DFT results

Compound; Symmetry; Method; Remark; Result
HP-LaPtSn(21-31) surface; -; DFT (r2SCAN); -; surface energy 1.05 J/m²
tetragonal Ti4NbIn3(114) surface; I4/mmm; DFT (r2SCAN); -; work function 4.49 eV
cubic ScRh2Sb; Fm-3m; DFT (r2SCAN); -; net magnetic moment 0.00 μB per atom
trigonal Hf2Sn2C(0001) surface; P-3m1; DFT (r2SCAN); on (0001), next to Sn; "barrier to splitting gaseous H2O in r2SCAN 0.69 eV; barrier to splitting adsorbed H2O in r2SCAN 0.79 eV; transition-state energy for splitting H2O in r2SCAN 0.685 eV; energy of H2O's fragments side by side in r2SCAN 0.07 eV"